Ag1 Hf2 [I4/mmm, tetragonal], (001) surface plane
functional: PBEsol
workfunction: 4.28 eV

FeB-type LaCu, (210) surface plane
functional: r2SCAN+rVV10
workfunction: 3.12 eV

Y2N [R-3m], (10-17) surface
functional: r2SCAN+rVV10
workfunction: 3.10 eV

As6 Mg4 Rh7 [Im$\bar{3}$m, cubic], (211) surface plane
functional: r2SCAN
workfunction: 4.20 eV

Hf4Rh5Ir [C2/m], (010) surface
functional: r2SCAN
workfunction: 4.32 eV

Ag5 Ir1 Sc6 [Cmmm, orthorhombic], (110) surface plane
functional: r2SCAN
workfunction: 3.28 eV

Ag6 Al3 Mg1 [P2$_{1}$/m, monoclinic], (010) surface plane
functional: r2SCAN
workfunction: 4.44 eV

Dy1 Ni1 Si2 [Cmcm, orthorhombic], (111) surface plane, NSP calculation
functional: r2SCAN
workfunction: 4.23 eV